Computed values

compound	symmetry	case	theory	remark	result
TiS2	P63mc	sheet, 3 layers	LDA	-	DOS within ~0.2 eV of EF 0.207 states/eV per atom
lanthanum(II) bromide	-	Se on the Br site in a sheet, 1 of 24 replaced	GGA-PBEsol	doubtful	work function 4.07 eV
Al2Mg2S2Se3	P-3m1	-	rVV10	-	compression modulus 41 GPa
CoFe11	P-6m2	-	PBEsol+DMFT	-	max. long-lived d moment (PM state) 0.458 μ_B; maximum short-time (τ = 0) d-shell moment 1.886 μ_B
AlPO4	Cmcm	neutral O vacancy (3-fold site), 48-atom cell, from the pure elements	LDA	doubtful: it includes the strain energy of another functional's geometry	E_f 5.90 eV
platinum(IV) sulfide (001) surface	Fd-3m	7.5 Å thick film	r²SCAN	-	surface energy 0.91 J m⁻²
WSSe	Pm	two-dimensional crystal, 2-layer stack	LDA	doubtful	E_vac − E_CBM 4.25 eV
ordered In0.625Ga0.375Te	I4/mmm	neutral Ga-on-Te antisite defect (next to 1 Ga and 5 In), pure-element reservoirs, 32-atom supercell	BLYP	doubtful: it includes the strain energy of another functional's geometry	E_f 0.48 eV